| Formula | Symmetry | System | Theory | Remark | Result |
|---|---|---|---|---|---|
| MgO | #225 | vacancy–N complex (V(O)–N(O)), 0 charge state, S = 1/2, near-C2v symmetry | HSE06 | - | net spin on all the Mg atoms 0.74 electrons; net spin on all the N atoms 0.05 electrons; net spin on all the O atoms 0.20 electrons |
| rutile (TiO₂) | - | vacancy–Mg complex (V(O)–Mg(Ti)), spin-1/2 center with charge +1 and roughly C1 symmetry | HSE06 | this charge is never the stable one | net spin on all the Mg atoms -0.01 electrons; net spin on all the O atoms 1.06 electrons; net spin on all the Ti atoms -0.05 electrons |